First-principles data

4H-SiC, molybdenum-on-silicon substitution, neutral defects on silicon k sites in 4H, 2 unpaired spins each, orientationally averaged
functional: HSE06 (partly with r2SCAN force constants) + T-matrix and Boltzmann transport
remark: the same calculation in r2SCAN missed its lab check; leaves out scattering by the defect's spin or reorientation; from a small supercell, whose images affect the defect strongly
defect concentration nd that lowers κL by 10% at room temperature: 1.3e+18 cm^-3
defect concentration nd that lowers κL by 50% at room temperature: 4.3e+19 cm^-3